First-principles data

BEEF-vdW predicts that AuPt2 (110) (#139) (5.9 Å thick) has a calculated band gap of 0.0 eV.

TASK gives selenium incorporated on the lithium sublattice in ferroelectric lithium metatantalate (#161) (substituted fraction x = 1/8) a net spin moment of the cell of 0.999 μB and a largest spin moment on one atom of 0.514 μB.